Simulation summary

Within r²SCAN, BaPtGa3 (Cmcm) is found to have an unscreened Drude plasma energy of 3.97 eV, a minimum unscreened ħω_p over polarizations of 3.37 eV, a lowest volume plasmon energy Ep of 11.82 eV, a Q_LSP (−ε′/ε″) at 633 nm of 0.52, a solar absorptivity of the opaque material of 38 % and a visible light transmittance of a 10 nm film of 31 %.